First-principles data

* trigonal Al₃Sc₂BN₆ (P3m1): GGA-PBE calculated band gap 2.23 eV
* paraelectric LN (R3̄c), under biaxial strain of -1.5% in the (112̄0) plane: GGA-PBEsol elastic strain energy 5.324 meV atom⁻¹, mean in-plane stress σ∥ (positive = tensile) -5.040 GPa